At the r2SCAN with semicore states level, an O atom (bonded to 4 In at 2.02 to 2.25 Å) in amorphous ternary oxide containing indium and zinc in a mole ratio of 2 to 1 (quenched sample no. 8, free of defects) (remark: such values missed their lab check; a learned potential made the glass) shows a nuclear quadrupole coupling constant C_Q of ¹⁷O of -1.15 MHz. At the LAK on r2SCAN geometries level, an O atom (bonded to 2 In, 1 Ga and 1 Zn; 3.04 Å from the defect) at interstitial H (charge -1; as a hydroxyl; nearest metals Zn at 2.5 Å, Zn at 2.6 Å, Ga at 2.6 Å, Zn at 2.7 Å and Zn at 3.0 Å) in amorphous In-Ga-Zn oxide (In:Ga:Zn = 5:1:6) (remark: such values missed their lab check; a learned potential made the glass; it may ionize in a larger cell; metals trap two of the electrons, and in HSE06 such forms are almost never as stable as charge +1; includes a lasting rearrangement of the glass) shows a nuclear quadrupole coupling constant C_Q of ¹⁷O of 2.43 MHz. According to r2SCAN on HSE06 geometries, the Cu_i-Ge_Si associate in Si (charge 0, spin 1/2, about C2v symmetry, nucleus: Si with 4 Si at 2.36 to 2.39 Å and 1 Cu at 2.71 Å, 2.71 Å from the atom with the most spin) (remark: probably depends on the cell's size) has an atomic spin population (Voronoi partitioning) of 0.011 electrons. At the rev-vdW-DF2 level, the band of the Si-O stretch of O bonded to Hf and Si (mixed with the Si-O stretch of OH bonded to Si; the higher in wavenumber of 2 such; one mode per cell) at the reacting site after the step O-H* + (O)2Hf(C5H5)(NMe2)* → (O)3Hf(C5H5)* + HNMe2 (earlier: HfCp(NMe2)3 binds at O-H and loses NMe2 as HNMe2, then the grafted group loses NMe2 as HNMe2 to another O-H) on amorphous SiO2 with 4.1 OH per nm² (1.5 nm² cell) (remark: not checked against measurements; one small patch, and a learned potential made the glass; the product may have lower forms) shows an I_IR per cell (E ⊥ surface) of 21 km/mol. At the r2SCAN+rVV10 level, a surface F atom (bonded to Hf; 0.5 Å below the adsorbate-free surface's top heavy atom) beside intact adsorbed ZnEt2 on fluorinated monoclinic HfO2(-111) with a surface F density of 18.3 × 10¹⁴ cm⁻² (adsorbate coverage of 0.76 per nm²) (remark: the surface is metastable, as it has a lower form; a bond of the surface opens) shows a F-Hf bond distance of 1.91 Å. According to LAK on r2SCAN geometries, an O atom (bonded to 1 In, 1 Ga and 1 Zn; 3.97 Å from the defect) at an O vacancy holding one H (charge +1; as H on metal; the missing O was bonded to 2 In and 1 Ga; nearest metals Ga at 1.9 Å, In at 2.3 Å, In at 2.3 Å, Zn at 3.0 Å and In at 3.7 Å) in amorphous multicomponent oxide with In, Ga and Zn cations in a mole ratio of 1:2:1 (remark: such values missed their lab check; a learned potential made the glass) has a nuclear quadrupole coupling constant C_Q of ¹⁷O of 4.15 MHz. According to r2SCAN, the (001) surface plane of TiO2 (space group I4_1/amd) (anatase structure, 19.2 Å slab, relaxed in the 1×1 cell, cut between atomic planes 1.58 Å apart, with O outermost on both sides) (remark: may be a surface state) has an ionization potential (IP) of the highest occupied state of 6.84 eV. At the G₀W₀@r2SCAN + r2SCAN+rVV10 relaxation energies level, I_Te in hexagonal MoTe2 (remark: not converged with the cell's size; not checked against measurements) shows a (+/0) defect level above the top of the valence band of 0.90 eV.